- clean Ru(0001), reaction Ru(acac)2(CO)2 → Ru(acac)2(CO)* + CO* (Ru(acac)2(CO)2 = bis(acetylacetonato)dicarbonylruthenium) at a full inhibitor layer of aniline (bound by aniline → C6H6N* + ½ H2; 1.9 per nm²), less one molecule per cell,, 1.57 nm² cell: r2SCAN+rVV10 net Bader charge of the reacting C atom at the TS 0.79 e
- the gas-phase reaction CoCl2 → CoCl + Cl: a collision-limit estimate on ωB97M(2)//PBE0-D3(BJ) with Lindemann falloff (remark: not checked against measurements) common logarithm of an upper bound to k in s⁻¹ at 300 °C, N₂ bath gas at 100 Pa -25.4
- bare monoclinic HfO2(001), etch step *Hf + *OH + HBr(g) → *Hf-Br + H2O(g) (HBr turning OH into H2O; once the site has reacted with 1 HBr), 1.06 nm² cell: RPBE//r2SCAN+rVV10 (remark: not checked against measurements; a higher saddle may lie on the way; a lower path may exist; the reference surface relaxed to a lower form; the saddle covers only a later part of the step; the saddle covers only part of the step; the surface is metastable, as it has a lower form) activation energy of the reverse reaction, measured from the adsorbed products 0.39 eV
- benzotriazole adsorbed on bare Si(100), with buckled dimers (p(2×2)), coverage 0.85 per nm², intact: r2SCAN+rVV10 ΔE_vac on adsorption -1.57 eV
- β-Si₃N₄(0001) surface bearing 6.0 NH₂ and 6.0 NH per nm², with adsorbed Br₂, coverage 0.67 per nm², intact: ωB97M-V//r2SCAN+rVV10 (remark: not checked against measurements) adsorption energy E_ads (negative = exothermic) -0.52 eV
- the reaction CH3C(CH2)NCH* → CH2C(CH2)NCH* + H* on Si-terminated CoSi2(111): optB88-vdW//rev-vdW-DF2 (remark: not checked against measurements) surface reaction energy ΔE, each adsorbate in its own cell 0.17 eV
- CH₂N(ads) → CH₂(ads) + N(ads) on HfN(100) (Hf/N termination): r2SCAN+rVV10//rev-vdW-DF2 (remark: not checked against measurements; the program warned about an electronic state) surface reaction energy ΔE, each adsorbate in its own cell 0.64 eV
- gaseous GaH, name: gallium monohydride: CCSD(T)//ωB97X-D3(BJ) (remark: not checked against measurements; more diffuse functions might bind the anion more) adiabatic electron affinity 0.11 eV, first VDE of the corresponding monoanion 0.11 eV